Calculated properties

Formula	Space group	Functional	Surface formation energy [J m-2]
Sc3H2S2(10-14) slab	R-3m	r2SCAN	1.20